DFT results

We ran transition-state theory on ωB97M-V//r²SCAN+rVV10 on the reaction C4H12NSi* + H2O → C4H13NOSi + H* at a full inhibitor layer of bis(dimethylamino)dimethylsilane (bound by SiMe2(NMe2)2 + H* → SiC4H12N* + C2H7N; 1.8 per nm²) on amorphous Al2O3 with 7.2 OH/nm² (A = 1.11 nm², P = 10 Pa) (remark: r2SCAN+rVV10 missed its lab check on layers' densities and losses; a higher saddle may lie on the way; one patch of a glass that a learned potential made; the slab has a lower form; with estimated vibrations) and found that its log10 of the rate constant of the reaction from the adsorbed state in s⁻¹ (250 °C) is -5.7.
When the reaction Hf(NEtMe)4 → Hf(NEtMe)3* + NEtMe* (Hf(NEtMe)4 = tetrakis(ethylmethylamido)hafnium) at a full inhibitor layer of trimethoxy(propyl)silane (bound by Si(nPr)(OMe)3 → SiC5H13O2* + CH2O* + ½ H2; 2.0 per nm²) on clean tungsten (110) surface (A = 1.48 nm², P = 10 Pa) is calculated with transition-state theory on rev-vdW-DF2//r²SCAN+rVV10 (remark: not checked against measurements; from a constrained structure, not a true saddle; the inhibitors move aside, over an unknown barrier; with estimated vibrations), the log10 of the rate constant of the reaction from the adsorbed state in s⁻¹ (250 °C) is -30.4.